Simulation summary

lead(II) oxide, freestanding sheet, +3% equibiaxial in-plane strain by GGA-PBE → ionization energy 4.38 eV
cubic intermetallic Mo3Ag (No. 221) by GGA-PBEsol → density 10.70 g/cm³, mean distance to the nearest neighbour 2.790 Å, lattice constant a 3.945 Å, mean distance from the Ag site to its 12 nearest neighbours 2.790 Å
orthorhombic HfNbTi2O8 (hafnium niobium titanium oxide) (No. 47), (001)-plane biaxial strain: -2.4% by r²SCAN → lattice constant a 2.989 Å, lattice constant b 6.461 Å, lattice constant c 6.785 Å, density 6.274 g/cm³, mean distance to the nearest neighbour 1.966 Å, shortest distance from O to its first shell of neighbours 1.903 Å
InAlO3 (R3m) by GGA-PBEsol → lowest optical phonon at the zone centre (negative if imaginary) 180.1 cm⁻¹, mean electronic relative permittivity 4.011, long-wavelength refractive index (mean over directions) 2.003, birefringence (extraordinary less ordinary index) -0.066